Simulation summary

When Al6Ru5Ni in Immm is calculated with DFT-r2SCAN, the EFG V_zz (Ni) is 1.98 ×10²¹ V/m², the η of the EFG at Ni is 0.43, the unsigned quadrupole coupling constant (QCC) of Ni is 7.75 MHz and the highest-frequency Ni NQR line is 3.99 MHz.